Calculated properties

cubic lithium zinc antimonide
functional: r²SCAN, for one domain at 0 K
magnitude of the longitudinal piezoelectric coefficient d_33 along c: 0.0 pC/N